DFT results

onefold-coordinated O dangling bond (one Si neighbour) near the interface of SiO2 on Si(001), model 2, in the amorphous SiO2, 3.8 Å away from interface 2
functional: HISS
remark: one site in one model; one charge is only metastable; its depth differs with its charge; the same calculation in HSE06 missed its lab check
0/-1 trap level above the silicon valence band edge: -0.08 eV